Simulation summary

Compound & Space group & Theory & Remark & Energy of mixing from Ru2Te3 and V2Te3 in the R-3 structure [meV/atom] \\
\hline
RuVTe$_{3}$ & R$\bar{3}$, rhombohedral & AM05 & doubtful: it includes the strain energy of another functional's geometry & -16.22 \\
Ru$_{3}$VTe$_{6}$ & R$\bar{3}$, rhombohedral & PET-OMat-S (machine-learned potential) & doubtful: the cell and its end members may not have kept one structure & -47.66 \\